Computed values

r2SCAN+rVV10 gives Ba3Bi2F in #63 a C_abs/V of a small sphere in water (400–700 nm) of 11 μm²/μm³ and a C_abs/V of a small sphere in water (700–1350 nm) of 7.6 μm²/μm³. r2SCAN predicts that Y2AuS in #63 has a C_abs/V of a small sphere in water (400–700 nm) of 35 μm²/μm³ and a C_abs/V of a small sphere in water (700–1350 nm) of 7.6 μm²/μm³. r2SCAN gives Mg2IrCu in P4/mmm a C_abs/V of a small sphere in water (400–700 nm) of 20 μm²/μm³ and a C_abs/V of a small sphere in water (700–1350 nm) of 3.6 μm²/μm³. r2SCAN predicts that Y4NSe2S in P2/m has a C_abs/V of a small sphere in water (400–700 nm) of 29 μm²/μm³ and a C_abs/V of a small sphere in water (700–1350 nm) of 8.7 μm²/μm³. r2SCAN predicts that Y6AgGa5 in #65 has a C_abs/V of a small sphere in water (400–700 nm) of 14 μm²/μm³ and a C_abs/V of a small sphere in water (700–1350 nm) of 3.4 μm²/μm³. r2SCAN gives CuZn2 in #62 a C_abs/V of a small sphere in water (400–700 nm) of 17 μm²/μm³ and a C_abs/V of a small sphere in water (700–1350 nm) of 1.6 μm²/μm³. r2SCAN gives Pd6In2Te in P-62m a C_abs/V of a small sphere in water (400–700 nm) of 21 μm²/μm³ and a C_abs/V of a small sphere in water (700–1350 nm) of 4.3 μm²/μm³. r2SCAN predicts that HfNiSb in F-43m has a C_abs/V of a small sphere in water (400–700 nm) of 7.8 μm²/μm³ and a C_abs/V of a small sphere in water (700–1350 nm) of 11 μm²/μm³. r2SCAN predicts that Ti2RhAl3 in #194 has a C_abs/V of a small sphere in water (400–700 nm) of 17 μm²/μm³ and a C_abs/V of a small sphere in water (700–1350 nm) of 4.6 μm²/μm³. r2SCAN gives LaY2Zn4Si4 in #71 a C_abs/V of a small sphere in water (400–700 nm) of 12 μm²/μm³ and a C_abs/V of a small sphere in water (700–1350 nm) of 4.5 μm²/μm³. r2SCAN gives CuTi8N4 in #12 a C_abs/V of a small sphere in water (400–700 nm) of 16 μm²/μm³ and a C_abs/V of a small sphere in water (700–1350 nm) of 5.3 μm²/μm³. r2SCAN predicts that Ba3Ga2GeSi in #44 has a C_abs/V of a small sphere in water (400–700 nm) of 13 μm²/μm³ and a C_abs/V of a small sphere in water (700–1350 nm) of 4.6 μm²/μm³. r2SCAN predicts that Mg3Pd12Al in #123 has a C_abs/V of a small sphere in water (400–700 nm) of 17 μm²/μm³ and a C_abs/V of a small sphere in water (700–1350 nm) of 5.4 μm²/μm³. r2SCAN gives ScTaB4 in #191 a C_abs/V of a small sphere in water (400–700 nm) of 14 μm²/μm³ and a C_abs/V of a small sphere in water (700–1350 nm) of 4.6 μm²/μm³. r2SCAN predicts that Sc3Mg13 in Amm2 has a C_abs/V of a small sphere in water (400–700 nm) of 18 μm²/μm³ and a C_abs/V of a small sphere in water (700–1350 nm) of 3.6 μm²/μm³. r2SCAN gives Sr2LaPt4Ga3 in #115 a C_abs/V of a small sphere in water (400–700 nm) of 22 μm²/μm³ and a C_abs/V of a small sphere in water (700–1350 nm) of 7.7 μm²/μm³.